Simulation summary

[HSE06] missing Ge atom close to the GeO2/Ge(001) heterointerface, 0.1 Å into the amorphous GeO2 from interface 2, at a site bonded to 1 Ge + 3 O (remark: one site in one model; one charge is only metastable; the defect moves or rebonds away from this site; includes a wider rearrangement of the stack; this method missed its lab check): (0/-1) charge transition level above the Ge VBM = 2.14 eV, thermodynamic transition level (0/-1), energy below the conduction band minimum of Ge = -1.48 eV, 0/-1 trap level above the valence band edge of amorphous GeO2 = 5.32 eV, energy from the 0/-1 transition level up to the amorphous GeO2 CBM = -0.13 eV, (0/-2) charge transition level above the Ge VBM = 1.28 eV, thermodynamic transition level (0/-2), energy below the conduction band minimum of Ge = -0.62 eV